First-principles data

Co6NiPtSi8 (R3, no. 146) / MACE-MPA-0 (machine-learned potential) / shear modulus (Hill average) 95.23 GPa / Young's modulus (Hill average) 250.9 GPa / elastic constant C11 357.9 GPa / elastic constant C12 164.5 GPa / elastic constant C13 161.8 GPa / elastic constant C33 372.1 GPa
NaLiTa2O6 (Cmmm, no. 65) / MACE-MPA-0 (machine-learned potential) / shear modulus (Hill average) 104.0 GPa / Young's modulus (Hill average) 251.5 GPa / highest zone-centre vibration of the computed cell 895.7 cm⁻¹